| formula | space group | method | remark | result |
|---|---|---|---|---|
| Cu₂AgNi | R3m | MACE-MPA-0 (machine-learned potential) | - | bulk modulus K 125 GPa |
| Mn₃Cr₄CeO₁₂ | Im3̄ | MS0 | not the ground state; doubtful: the average over energy may be far from the value at the Fermi level itself, and can even change the other way | density of states within about 0.4 eV of the Fermi energy 0.313 states/eV per atom |